Computed values

According to MACE-MPA-0 (machine-learned potential), TaWMoRu (#216) has an E_f of -0.09 eV per atom. According to PBE, TiTaSi2 (#71) (remark: doubtful: it includes the strain energy of another functional's geometry) has an E_f of -0.39 eV per atom. According to SevenNet-0 (machine-learned potential), ScGaAlInO6 (R3) has an E_f of -2.42 eV per atom. According to r2SCAN, SiSn (#186) (started as P63mc (form 1)) (remark: doubtful: it includes the strain energy of another functional's geometry) has an E_f of 0.16 eV per atom. According to RPBE, AuScCl4 (#12) (remark: doubtful: it includes the strain energy of another functional's geometry) has an E_f of -1.34 eV per atom. At the r2SCAN+rVV10 level, Ga2AlBN4 (#8) shows an E_f of -0.88 eV per atom. At the r2SCAN level, SrMnAsBi (#139) (remark: doubtful: it includes the strain energy of another functional's geometry) shows an E_f of -0.82 eV per atom. According to vdW-DF, PdCuTi4 (P4/mmm) (remark: doubtful: it includes the strain energy of another functional's geometry) has an E_f of 0.26 eV per atom. At the PET-OMat-S (machine-learned potential) level, Co4NiRuCu2 (#10) shows an E_f of 0.18 eV per atom. According to PBE, Sc2AlN3 (#71) has an E_f of -1.58 eV per atom. At the PET-OMat-S (machine-learned potential) level, PbSi5N8 (R-3m) shows an E_f of -0.41 eV per atom. At the r2SCAN+rVV10 level, Sn2S2SeTe (#156) (P3m1 order with 30% unlike pairs) (remark: doubtful: it includes the strain energy of another functional's geometry) shows an E_f of -0.37 eV per atom. According to PET-OMat-S (machine-learned potential), ZrPt3SSe7 (#156) (remark: doubtful: it includes the strain energy of another functional's geometry) has an E_f of -0.64 eV per atom. According to PBE, PbCdSTe (R3m) has an E_f of -0.40 eV per atom. At the PBEsol level, CaSrRu2O6 (#38) shows an E_f of -1.90 eV per atom. At the LDA level, baddeleyite (ZrO2) (remark: doubtful: it includes the strain energy of another functional's geometry) shows an E_f of -3.84 eV per atom. When it is measured, the formation enthalpy is -261.5 kcal/mol (monoclinic, 298 K). According to r2SCAN, SbAlP2 (#160) (remark: doubtful: it includes the strain energy of another functional's geometry) has an E_f of -0.12 eV per atom. According to LDA, SnWO5 (#107) (remark: doubtful: it includes the strain energy of another functional's geometry) has an E_f of -1.98 eV per atom. At the PET-OMat-S (machine-learned potential) level, CoRhIr2Cu2 (#25) shows an E_f of 0.11 eV per atom. According to PBEsol, Sr2OS (#166) (remark: doubtful) has an E_f of -2.41 eV per atom. At the PBE level, YNi2P2C (#139) shows an E_f of -0.61 eV per atom. According to PBE+D3(BJ), InGaSe2 (#187) has an E_f of -0.50 eV per atom. According to PBE, SnGe4S2Se3 (#160) has an E_f of -0.29 eV per atom. At the r2SCAN+rVV10 level, In4PAsSb2 (#160) (remark: doubtful: it includes the strain energy of another functional's geometry) shows an E_f of -0.23 eV per atom.